First-principles data

Within HSE06, HfO4Si in Cmmm (-1.2% biaxial strain in the (010) plane) is found to have a lattice constant a of 6.220 Å, a lattice constant b of 6.505 Å, a lattice constant c of 2.910 Å, a density of 7.632 g/cm³, a mean distance to the nearest neighbour of 1.820 Å and a shortest distance from Hf to its first shell of neighbours of 2.005 Å. In experiments on unstrained HfO4Si (hafnon, I41/amd), the density is 6.97 g/cm³ (calculated from X-ray cell, synthetic).

Within r2SCAN, Pd7Pt in Cmmm (+1.5% uniaxial strain along [001]) is found to have a longest distance from Pd to its first shell of neighbours of 2.786 Å and a mean transverse strain of -0.627 %.

C4CoCsO4 in I-4 was studied in r2SCAN, where its volume equals 18.4 Å³ per atom.

Al2AsGa2P3 in P3m1 was studied in r2SCAN, where its lattice constant a equals 3.888 Å, its lattice constant c equals 12.81 Å, its density equals 3.578 g/cm³ and its mean distance to the nearest neighbour equals 2.380 Å.